First-principles data

amorphous InGaZnO4 of low density (5.53 g/cm³), In atom (neighbours O at 2.07, 2.10, 2.11, 2.16, 2.20 and 2.48 Å; nearest metal Ga at 3.00 Å; 4.68 Å from the defect) at interstitial H (charge 0; as H on metal; nearest metals Zn at 1.8 Å, In at 2.4 Å, Zn at 2.5 Å, In at 2.9 Å and Ga at 3.2 Å)
functional: DFT-r2SCAN
remark: a learned potential made the glass; this form is never the stable one in HSE06
atomic s spin population ρs in the PAW sphere: 0.001 electrons
atomic p spin population (PAW sphere): 0.004 electrons
d-orbital spin population in the atom's PAW sphere: 0.002 electrons